Calculated properties

When MgSnSeTe (space group Ima2, orthorhombic) is calculated with r²SCAN, the electron band mass is 0.27 m_0.
When ordered Si0.375Ge0.625 (space group P3m1, trigonal) is calculated with PBE, the heat of formation is 0.0 eV/atom.